compound & system & functional & remark & result \\
\hline
freestanding HfO2 membrane with (100) faces and 6 cation layers, derived from the monoclinic P21/c polymorph & uncapped, biaxial strain: +1.5% & r²SCAN+rVV10 & not checked against measurements; the k-mesh can miss a band edge & ionisation energy (mean of both faces) 7.56 eV; electron affinity (mean of both faces) 3.46 eV; calculated band gap (counting any surface states) 4.1 eV \\
a free-standing (001) film of 6 cation layers cut from monoclinic (P21/c) ZrO2 & with 2 × (O replaced by 2 F) on each face per 27 Å² cell & r²SCAN+rVV10 & the same calculation in HSE06 missed its lab check; the k-mesh can miss a band edge & ionisation energy (from the bulk band edge, mean of both faces) 9.33 eV \\
freestanding Hf0.5Zr0.5O2 membrane with (111) faces and 3 cation layers, derived from the monoclinic P21/c polymorph & layer-by-layer Hf/Zr alternation, 4 O per surface exchanged for F (2 F per O) in a 49 Å² cell & one-shot HSE06 on r²SCAN+rVV10 orbitals and geometries & this method missed its lab check; the k-mesh can miss a band edge & ionisation energy (from the bulk band edge, mean of both faces) 10.66 eV \\